Ir_{Ti} in rutile titanium dioxide (total spin moment of 2 μB in the +3 charge state and 3 μB in the +2 charge state) was studied in DD-r2SCAN (remark: the spin is unsure; depends on the cell's size; the host also self-traps holes; such barriers missed their lab check, and real ones can be far lower), where its classical capture barrier from the configuration-coordinate curves (hole capture at charge +2) equals 0.01 eV and its Marcus capture barrier (hole capture at charge +2) equals 0.01 eV.
Within RPBE//rev-vdW-DF2, the reaction CH3N(CH2)CHCH(O)N(CH3)CH3* → CH3N(CH)CHCH(O)N(CH3)CH3* + H* on Co(0001) is found to have an activation barrier from the adsorbed reactant of 0.45 eV.
SiH3N(CH3)2 adsorbed on Si-terminated C54-TiSi2(111) precovered with 8.8 Si per nm² (1.36 nm² cell) was studied in rev-vdW-DF2 (remark: this method missed its lab check on clean surfaces; an adsorbed state may be short-lived; it binds differently on the clean surface), where its change in adsorption energy from the clean surface (positive if weaker) equals 0.15 eV.
An O atom (bonded to 1 Ga and 2 Zn; 3.48 Å from the defect) at an O vacancy (charge +2; the missing O was bonded to 2 Ga and 1 Zn; nearest metals Ga at 2.0 Å, Ga at 2.1 Å, Zn at 2.1 Å, Ga at 2.2 Å and Ga at 3.2 Å) in amorphous oxide of Ga and Zn in the atomic ratio 1:1 was studied in DFT-r2SCAN (remark: such values missed their lab check; a learned potential made the glass; includes a lasting rearrangement of the glass), where its quadrupole coupling C_Q of ¹⁷O equals 5.98 MHz and its field-gradient asymmetry η equals 0.05.
The etch step *RuO3 + *Cl → RuO3Cl(g) (the Ru is an adatom, and takes Cl from the terrace) on Ru(101̄0) with 6.5×10¹⁴ cm⁻² Cl adsorbed on the terrace (surface area of 0.92 nm² per cell) was studied in r2SCAN+rVV10 (remark: not checked against measurements; r2SCAN+rVV10's magnetism here may be an artefact), where its reaction energy (to the adsorbed products, before desorption) equals -0.62 eV and its reaction energy (to the adsorbed product in its lowest form found) equals -0.89 eV.
Within one-shot HSE06 on r2SCAN+rVV10 orbitals and geometries, a self-standing CeO₂(111) film of 5 cationic layers derived from the bulk Fm-3m fluorite structure (3 O replaced by NH on each surface per 51 Å² cell) (remark: this method missed its lab check; sensitive to the arrangement of H; the k-mesh can miss a band edge) is found to have an ionisation energy (from the bulk band edge, mean of both faces) of 6.34 eV.
Within DD-RSH-CAM, Ni_{Sc} in bixbyite scandium oxide (site 8a, first coordination shell 6 × O, average site–O distance 2.12 Å) is found to have a distance from the Ni atom to its nearest neighbour, O (charge +2) of 1.98 Å, a displacement of the Ni atom from the lattice site (charge +2) of 0.00 Å, a distance from the Ni atom to its nearest neighbour, O (charge 0) of 2.03 Å, a displacement of the Ni atom from the lattice site (charge 0) of 0.00 Å, a distance from the Ni atom to its nearest neighbour, O (charge -1) of 2.15 Å and a displacement of the Ni atom from the lattice site (charge -1) of 0.00 Å.
The reaction Me* → CH2* + H* (ligand's decomposition on a metal; following CH4 → Me* + H) on clean (111) surface of Rh (A = 0.99 nm² per surface cell) was studied in transition-state theory on r2SCAN+rVV10 (remark: r2SCAN+rVV10's magnetism here may be an artefact), where its log10 of the rate constant of crossing the barrier in s⁻¹ (from the start of the path, 100 °C) equals 8.7, its log10 of the rate constant of crossing the barrier in s⁻¹ (from the start of the path, 200 °C) equals 9.6, its log10 of the rate constant of crossing the barrier in s⁻¹ (from the start of the path, 300 °C) equals 10.2 and its log10 of the rate constant of crossing the barrier in s⁻¹ (from the start of the path, 400 °C) equals 10.6.
Within RPBE, the Si monovacancy on the Pd termination of Fe₂P-type Pd₂Si(112̄0) (unreconstructed, termination with the lowest surface energy) (remark: the same calculation in r2SCAN missed its lab check on pure metals' adatoms; its lowest form is Pd vacancy plus Pd on Si's site; a lower path may exist; this ideal face wouldn't be stable in equilibrium; the crystal distorts easily, so it may depend on the cell) is found to have a saddle-point energy relative to the unreconstructed defect (across [001]) of 0.99 eV.
Cl on Sb's site in Al4Sb3As (P-43m) (an ordered alloy) was studied in r2SCAN+rVV10 with HSE06 band edges, where its zero phonon line (hole capture at charge +1) equals 0.90 eV, its relaxation energy (hole capture at charge +1) equals 0.57 eV, its mean phonon energy (hole capture at charge +1) equals 21 meV, its lower bound on the Huang Rhys factor (hole capture at charge +1) equals 26.7 and its classical barrier to nonradiative capture (hole capture at charge +1) equals 0.05 eV.
The reaction Ge-Se + HF → Ge-F + H-Se of one molecule with one Ge-Se bond in GeSe₂ with an amorphous structure (attack at the Ge of one GeSe4 unit, 2.37 Å bond taken as typical, leaving Se shared by 2 Ge with a bridging angle of 98°) was studied in transition-state theory on r2SCAN+rVV10 (remark: not checked against measurements; a learned potential made the glass; the highest of 2 saddles; no tunnelling or back reaction), where its log10 of the prefactor in s⁻¹ (including the zero-point term, 900 °C) equals 12.7.
Ru_{Mg} in ordered Mg₀.₅Zn₀.₅Se (P4̄m2, no. 115) (ordered phase of the alloy, optimal growth conditions for incorporation, chemical potentials of 0 eV (Ru) and -2.12 eV (Mg) relative to their elemental references) was studied in r2SCAN+rVV10 with HSE06 band edges (remark: not checked against measurements), where its formation energy with Fermi level at valence band top (charge +2) equals 0.46 eV, its formation energy with Fermi level at valence band top (charge +1) equals 1.21 eV, its formation energy with Fermi level at valence band top (charge 0) equals 2.42 eV, its formation energy with Fermi level at valence band top (charge -1) equals 4.72 eV and its formation energy with Fermi level in mid gap equals 2.42 eV.